PbNiTh (F4̄3m, cubic), (110) face, 7.0 Å film / r2SCAN+rVV10 / work function Φ 3.61 eV
In₆NiMgSr₂ (P3̄m1, trigonal), (101̄0) face, 12.0 Å film / r2SCAN meta-GGA (remark: doubtful: the cells may differ in a second way, such as a distortion that only some of them made, so their differences needn't come from the stated change) / work function Φ 3.15 eV
Pd₄Pt₅Rh (P4/mmm, tetragonal), (110) face, 5.8 Å film / DFT (PBEsol) / work function Φ 5.47 eV
Al₁₂Cr, (001) film, about 8 Å thick, with Ga for the outermost Al / DFT (PBEsol) / work function Φ 4.25 eV
InLaMgSr (P4mm, tetragonal), (110) face, 13.9 Å film / MVS / work function Φ 3.30 eV
CuSrBaGe, (11-20) film, about 9 Å thick (on the ordered crystal's own axes), with Ca for the outermost Ba / DFT (PBEsol) / work function Φ 3.01 eV
Ni₅Co (Cmmm, orthorhombic), (100) face, 10.4 Å film / r2SCAN+rVV10 / work function Φ 4.92 eV
MnRhCoSi (F-43m), (110) surface, 6.1 Å film / DFT (PBEsol) / work function Φ 4.78 eV
AlInPd₂ (P4/mmm, tetragonal), (110) face, 8.6 Å film / r2SCAN+SOC / work function Φ 4.65 eV
YB₄ (P4/mbm, tetragonal), (101) face, 6.9 Å film / DFT-LDA / work function Φ 4.37 eV; vs measured: YB4 (phase not stated): work function 3.45 eV (1890 K, effective work function, approximate, thermionic emission)
GaTi₂Si₃ (Amm2, orthorhombic), (010) face, 5.3 Å film / rMS-RPBEl / work function Φ 4.24 eV
Al₃Pt₂La₂Mg (Cm, monoclinic), (010) face, 10.8 Å film / r2SCAN meta-GGA / work function Φ 3.79 eV
marcasite-type RuN₂, (100) face, 8.1 Å film / HSE06 hybrid DFT / work function Φ 4.49 eV
CrNb₄Si₃ (I4/mcm, tetragonal), (101) face, 6.6 Å film / r2SCAN meta-GGA (remark: doubtful) / work function Φ 3.97 eV
InAgAu (I4mm, tetragonal), (110) face, 9.0 Å film / DFT-LDA / work function Φ 4.46 eV
GaMoO₃ (C2/c, monoclinic), (001) face, 7.8 Å film / DFT (PBEsol) (remark: not the ground state) / work function Φ 3.65 eV